First-principles data

r²SCAN run on CuNi2S4 (Fd-3m, No. 227) finished: magnetization M = 0.14 μB per atom
r2SCAN+rVV10 run on UO2(OH)2·H2O (Pnc2, No. 30) finished: theoretical minimum direct band gap = 2.92 eV
r2SCANh run on Ra2HgWO6 (I4/m, No. 87) finished: theoretical minimum direct band gap = 3.97 eV, density ρ = 10.00 g/cc, formation energy ΔEcp relative to the most competing phases = 34 meV atom⁻¹
PBE0 run on KAlSiS4 (I222) finished: Eg (PBE0) = 5.42 eV
r²SCAN run on Ti2NiIr (I4/mmm, No. 139) finished: density ρ = 10.18 g/cc, formation energy ΔEcp relative to the most competing phases = 30 meV atom⁻¹, cohesive energy per atom = 5.96 eV atom⁻¹, DOS(EF) = 0.88 per eV per atom
HSE06 run on CaYF5 (P4/mmm, No. 123) finished: theoretical band-gap energy = 8.05 eV
r²SCAN run on ScNbAl6 (P4/mmm, No. 123) finished: density ρ = 3.75 g/cc, formation energy ΔEcp relative to the most competing phases = 78 meV atom⁻¹, cohesive energy per atom = 4.40 eV atom⁻¹, DOS(EF) = 0.38 per eV per atom
HSE06 run on Bi2AlI5 (P21/m) finished: theoretical band-gap energy = 1.79 eV
r2SCAN+rVV10 run on YMnAl (Imma, No. 74) finished: largest atomic magnetic moment = 3.80 μB, Js = 0.00 T, abs((N_↑ − N_↓)/(N_↑ + N_↓)) at EF = 0.0 %, energy gain of the FM state over the most stable alternative spin configuration = -63 meV per magnetic atom
r2SCAN+rVV10 run on Tl2MnTeO6 (P-31c, No. 163) finished: magnetization M = 0.00 μB per atom
r²SCAN run on V6Ge2B (P-62m, No. 189) finished: magnetization M = 0.00 μB per atom
HSEsol run on RbLiZnS2 (I-4m2) finished: theoretical band-gap energy = 3.69 eV
r²SCAN run on LiLa2Sb4 (P-4m2) finished: formation energy = -0.95 eV atom⁻¹
r2SCANh run on LiAl2NbO6 (R3, No. 146) finished: magnetization M = 0.00 μB per atom
r²SCAN run on Lu2YB6 (P6/mmm, No. 191) finished: density ρ = 8.12 g/cc, formation energy ΔEcp relative to the most competing phases = 2 meV atom⁻¹, cohesive energy per atom = 6.27 eV atom⁻¹, DOS(EF) = 0.27 per eV per atom
PBE run on GdSn3N5 (Cmcm) finished: bulk modulus B = 159 GPa